YBO3 (yttrium orthoborate) [Cmcm, #63]; HSE06; calculated Eg 7.08 eV
P2-NaCoO2 [P63/mmc]; HSE06; calculated Eg 4.06 eV
Ba3La4O9 [R3]; HSE06; calculated Eg 4.38 eV
SrCo4O8 [C2/m, #12]; r²SCAN+U; calculated Eg 1.48 eV